According to r²SCAN+rVV10, the band of the Si-Si stretch of SiH bonded to two Cl and Si (mixed with the motion of the slab's own bonds; symmetric Si-Cl stretch of Cl bonded to Si; one mode per cell) at the reacting site after the step SiH2Cl2(g) → SiHCl2* + H* (at the two atoms of one dimer (bare Si and bare Si)) on clean (2 × 1) Si(001) surface (2.4 nm² per periodic cell) (remark: not checked against measurements; this method's intensities are noisy on Si and Ge, and weak ones by twofold or more; the product may have lower forms) has an infrared intensity (per cell, field normal to the surface) of 6.8 km/mol.
At the r²SCAN+rVV10 level, the band of the bend of OH bonded to Si (mixed with the Si-O stretch of OH bonded to Si; motion of the slab's own bonds; the higher in wavenumber of 2 such; one mode per cell) at the reacting site after the step O-H* + O-SiMe2(NMe2)* → (O)2SiMe2* + HNMe2 (earlier: SiMe2(NMe2)2 binds at O-H and loses NMe2 as HNMe2) on a-SiO₂ surface at a coverage of 4.1 OH/nm² (1.5 nm² per periodic cell) (remark: not checked against measurements; one small patch, and a learned potential made the glass; the product may have lower forms) shows an infrared intensity (per cell, field normal to the surface) of 36 km/mol.